## solid Hf(C14H25N2)2(NMe2)2 (C14H25N2 has SMILES CC(=NC1CCCCC1)[N-]C1CCCCC1), molecular crystal, space group P21/c, 4 formula units per primitive cell, hypothetical packing copied from the Zr analogue
rev-vdW-DF2 results
mean Hf–N bond distance: 2.204 angstrom
shortest nonbonded H...H distance between molecules: 2.00 angstrom
closest intermolecular C···H contact: 2.81 angstrom
shortest nonbonded C...C distance between molecules: 3.68 angstrom